Task: estimate the DFT (r2SCAN) result for LaIr2BeSi (I4mm).
Answer: formation energy -0.93 eV/atom

Q: What does DFT (r2SCAN) give for Tm10AsS11 (C2/m)?
A: The K0 is 76 GPa.

Task: estimate the DFT (r2SCAN) result for ScCoB4 (Cmmm).
Answer: theoretical density 4.76 g/cc, energy relative to competing phases -38 meV per atom, cohesive energy 6.24 eV/atom and density of states at the Fermi level 0.26 per eV per atom

Q: What does DFT (r2SCAN) give for the (221) surface of TiOsIr2 (P4/mmm)?
A: The surface energy per unit area is 2.89 J/m^2.

Q: What does DFT (r2SCAN) give for Tl2BiSb (Fm-3m)?
A: The volume is 29.9 Å^3/atom.

Task: estimate the r²SCAN+rVV10 result for BeSeO4 (C2221).
Answer: theoretical density 3.53 g/cc, energy relative to competing phases 6 meV per atom and cohesive energy 4.46 eV/atom

Task: estimate the DFT (r2SCAN) result for PdPt3Se4 (P42/m).
Answer: magnetization M 0.00 μ_B/atom

Task: estimate the DFT (r2SCAN) result for PrBiHf2O7 (Ima2).
Answer: theoretical density 8.66 g/cc and energy relative to competing phases 3 meV per atom

Task: estimate the DFT (r2SCAN) result for the Ba3Au4Ga4(107) surface (Immm).
Answer: surface energy per unit area 0.65 J/m^2

Task: estimate the DFT (r2SCAN) result for Sn2Ge (I41/amd).
Answer: theoretical density 5.54 g/cc, energy relative to competing phases 46 meV per atom, cohesive energy 3.42 eV/atom and density of states at the Fermi level 0.04 per eV per atom

Task: estimate the perturbation theory (r²SCAN) result for Zn2AuAlTe4 (I-42m) (temperature: 600, bands: hse06, carriers: holes, doping: 19).
Answer: electronic contribution to the dielectric constant as entered in AMSET 9.0

Q: What does DFT (r2SCAN) give for the CaMnB4(100) surface (P4/mmm)?
A: The surface energy per unit area is 1.97 J/m^2.